First-principles data

DFT (LDA) run on In2Se (space group No. 224) finished: ρ_calc = 3.783 g/cc, average nearest-neighbor distance = 2.802 Å, unit cell dimension a = 6.471 Å, mean In-site bond distance (CN = 2) = 2.802 Å; vs experiment: In2Se (phase not stated): density 6.17 g/cm³
DFT-PBEsol run on NbGaC2 (space group No. 186) finished: ρ_calc = 5.816 g/cc, average nearest-neighbor distance = 2.012 Å, unit cell dimension a = 3.385 Å, unit-cell edge length c = 10.74 Å, mean Nb-site bond distance (CN = 4) = 2.047 Å
DFT-PBE run on ordered Co2Si0.75Ge0.25 (space group No. 6), spins antiparallel between neighbouring (010) planes finished: ρ_calc = 8.025 g/cc, average nearest-neighbor distance = 2.318 Å
DFT-r2SCAN run on ordered Cs0.25Rb0.75Au (space group No. 123), P4/mmm atomic arrangement with 33% mixed pairs finished: ρ_calc = 6.853 g/cc, average nearest-neighbor distance = 3.552 Å
DFT-PBEsol run on TaBiO4 (space group No. 141) finished: ρ_calc = 8.027 g/cc, average nearest-neighbor distance = 1.939 Å, unit cell dimension a = 7.453 Å, unit-cell edge length c = 6.763 Å, min. NN distance for Bi = 2.362 Å; vs experiment: TaBiO4 (phase not stated): density 9.149 g/cm³ (from XRD lattice parameters)
DFT-PBEsol run on B2 NiBe finished: ρ_calc = 6.463 g/cc, average nearest-neighbor distance = 2.244 Å, unit cell dimension a = 2.591 Å, mean Ni-site bond distance (CN = 8) = 2.244 Å; vs experiment: density 6.252 g/cm³ (X-ray density), a = 2.616 Å (CsCl type)
DFT-PBE run on HfTi2N3 (space group C2/m), C2/m order finished: ρ_calc = 8.444 g/cc, average nearest-neighbor distance = 2.152 Å, unit cell dimension a = 5.348 Å, b = 9.271 Å, unit-cell edge length c = 5.320 Å, lattice angle β of the conventional cell = 109.5 degrees
DFT-r2SCAN run on cuprite Cu2O, (001) biaxial strain, ε = -1.2% finished: ρ_calc = 6.178 g/cc, average nearest-neighbor distance = 1.842 Å, shortest Cu nearest-neighbour distance = 1.842 Å, longest Cu bond length in the first coordination shell = 1.842 Å, perpendicular strain ε_⊥ along the (001) normal = 2.132 %; vs experiment: unstrained Cu2O (cubic, Pn-3m): density 6 g/cm³ (298 K)